Computed values

PBEsol gives grain boundary diffusion of Sn in bcc Mo along the Σ3(111)[1-10] symmetric tilt boundary (remark: the same calculation in r2SCAN missed its lab check) a diffusion activation energy along [1-10], including any defect formation of 1.85 eV, a diffusion activation energy along [11-2], including any defect formation of 1.85 eV, an activation energy in the easiest direction minus the bulk value of -2.14 eV and a ΔQ + E_seg for the direction of lowest activation energy, with ΔQ = Q_gb − Q_bulk of -3.12 eV.
HSE06 ΔSCF on r2SCAN+rVV10 geometries gives a Si atom (in C3H9Si; bonded to 3 C, and to O of the surface) of reacted SiMe3Cl (split into C3H10OSi (with OH from the slab, with no bond to the surface) and Cl (on Zn)) on hydroxylated wurtzite-phase ZnO(10-10) carrying 3.0 terminal and 3.0 bridging OH with 3.0 co-adsorbed H2O per nm² (at a coverage of 0.75/nm²) (remark: its lab check passed, but had no case like this; other products may be lower) a Si 2p3/2 binding energy (referenced to the vacuum level of the adsorbate-free surface, calibrated to one measured line) of 105.79 eV.
rev-vdW-DF2 predicts that the band of the O-H stretch of OH bonded to Ru and Si (one mode per cell) at the reacting site before the step O-Ru(C5H5)* + H2O → O-Ru(OH)* + CpH (earlier: RuCp2 binds at O-H and loses Cp as CpH) on α-cristobalite SiO2(101) with 4.9 single silanols per nm² (1.6 nm² cell) (remark: such values missed their lab check in r2SCAN+rVV10) has a wave number (harmonic) of 3664 cm^-1.
PBEsol predicts that Ruddlesden-Popper Ca5Hf4O13 (stress-free, space group Cmc21, the ideal Ruddlesden-Popper cell's axes a ≤ b) (remark: not checked against measurements) has an average polar shift of Hf in the a direction of 0.020 Å, an average b-axis polar displacement of hafnium atoms of 0.020 Å, a mean Hf polar displacement along the c axis of 0.000 Å and a P_ion (formal charges) of 7.9 μC/cm2.
PBEsol gives the band of the O-H stretch of weakly hydrogen-bonded OH bonded to two Al (the lower in wavenumber of 2 such; one mode per cell) at the reacting site before the step O-SiMe3* + AlMe3 → O-AlMe2* + SiMe4 (earlier: SiMe3(NMe2) binds at O-H and loses NMe2 as HNMe2) on hydroxylated α-Al2O3(0001) with a bridging OH density of 15.3 nm⁻² (lateral cell size 1.4 nm²) a d_avg of the bonds involved in the stretching mode of 0.969 Å.
HSE06 gives a titanium dopant on a hafnium site neighboring a lutetium dopant on a hafnium site (Ti_{Hf}–Lu_{Hf}) in m-hafnium dioxide (charge +2, spin 3/2, about C1 symmetry, nucleus: O with 2 Hf at 2.17 to 2.19 Å, 1 Ti at 2.21 Å and 2 O at 2.47 to 2.48 Å, 2.47 Å from the atom with the most spin) an isotropic ¹⁷O HFCC of -15.3 MHz, an A_dip(¹⁷O) (A∥ = A_iso + 2A_dip) of -39.8 MHz, a C_Q(¹⁷O) of -13.6 MHz, a η_EFG of 0.08, a Voronoi atomic spin population ρ of 0.801 electrons and an atomic s spin population ρ_s (PAW sphere) of 0.012 electrons.
r2SCAN on r2SCAN+rVV10 geometries gives an O atom (bonded to C and Si, and to Si of the surface) of intact adsorbed Si(OEt)4 on pristine (010) facet of Pnma NiSi (smallest lattice constant b) (at a coverage of 0.44/nm²) (remark: the thin slab distorts; the surface is metastable, as it has a lower form) a ground-state partial charge on O from Bader analysis of -1.45 e, an O Bader charge (core-hole state, incl. hole charge) of -0.88 e and an adsorbate's uptake of Bader electrons in response to core ionisation (overstates the charge transfer) of 0.34.
LAK on r2SCAN geometries predicts that a Ga atom (bonded to 4 O; 3.41 Å from the defect) at an O vacancy holding two H (charge 0; as two H on metals; the missing O was bonded to 2 In, 1 Ga and 1 Zn; nearest metals Zn at 2.1 Å, In at 2.2 Å, Ga at 2.3 Å, In at 2.4 Å and In at 3.3 Å) in a-InGaZnO (In:Ga:Zn = 1:2:1) (remark: such values missed their lab check; a learned potential made the glass) has a ⁷¹Ga quadrupole coupling constant (C_Q) of 14.6 MHz.
HSE06 predicts that near-interface oxygen vacancy in a-La2O3/a-SiO2 (4.9 Å deep in the a-La2O3 layer measured from interface 2, bonded to 4 La) (remark: one site in one model; the glass itself may hold the carrier; the defect moves or rebonds away from this site; a lower structure may be missing; this method missed its lab check; includes rebonding) has an optical (vertical) transition level ε_opt(+1→+2) with respect to the valence band maximum of amorphous La2O3 of 2.42 eV and a ΔQ between the relaxed geometries of charge states +2 and +1 of 16.2 amu^½ Å.
HSE06 gives an O vacancy with 2 N in place of 2 O beside it near the interface of amorphous HfO2 on amorphous InGaZn4O7 (0.2 Å into the amorphous HfO2 from interface 1) (remark: one site in one model; one charge is only metastable; the glass itself may hold the carrier; the defect moves or rebonds away from this site; its depth differs with its charge; this method missed its lab check) a +1/0 CTL referenced to the VBM of amorphous InGaZn4O7 of 2.50 eV.
RPBE//rev-vdW-DF2 predicts that CH3CH(CH3)OH on CH2CHCH2-precovered Rh(111) (3.0 CH2CHCH2/nm²) (simulation cell of 1.01 nm² in the surface plane) (remark: the same calculation in rev-vdW-DF2 missed its lab check on clean surfaces) has a binding energy to the surface (negative if bound) of 0.40 eV.
HISS gives an O vacancy near the interface of Al2O3 on 4H-SiC(0001) (0.8 Å into the amorphous Al2O3 from interface 1, the Si face, (0001), of 4H-SiC against Al2O3) (remark: one site in one model; a metastable level in HSE06; includes a wider rearrangement of the stack; the same calculation in HSE06 missed its lab check) a +1/0 CTL referenced to the 4H-SiC VBM of 1.40 eV.
PBEsol on HSE06 geometries gives an aluminum dopant on a silicon site neighboring an aluminum dopant on a silicon site (Al_{Si}–Al_{Si}) in 4H-carborundum in P6_3mc (4H polytype, charge 0, spin 1, on the quasi-cubic site of Si and the quasi-cubic site of Si, about Cs symmetry, nucleus: Si with 4 C at 1.86 to 1.90 Å, 3.75 Å from the atom with the most spin) (remark: the ground state is unsure; probably depends on the cell's size) a Voronoi atomic spin population ρ of 0.008 electrons.
ωB97M-V//r2SCAN+rVV10 gives the reaction Ga* + 3 F* + en(g) → Ga vacancy + GaF3(en)(g) (en = ethylenediamine) at a top Ga atom (originally bonded to 3 F and 2 O) on fluorinated β-Ga2O3(010), with 11.6 F per nm² (1.37 nm² cell) (remark: not checked against measurements; the surface is metastable, as it has a lower form) an overall reaction energy per atom removed of 2.85 eV.
r2SCAN predicts that a zirconium dopant on a nickel site (Zr_{Ni}) in trinickel silicide in Pm-3m (remark: not checked against measurements) has a Zr impurity formation energy, referenced to bulk Zr and bulk Ni of 1.10 eV.
HSE06 gives a hafnium dopant on a lanthanum site neighboring a hafnium dopant on a lanthanum site (Hf_{La}–Hf_{La}) in A-lanthanum(III) oxide (charge +1, spin 1/2, about C1 symmetry, nucleus: O with 1 Hf at 2.02 Å and 3 La at 2.46 to 2.72 Å, part of the defect, 2.02 Å from the atom with the most spin) (remark: this charge is never the stable one) a local p-channel spin population (PAW-sphere projection) of 0.004 electrons.